r²SCAN predicts that Cu₄MnTe₃Se in Cm has a volume of 22.3 Å³/atom.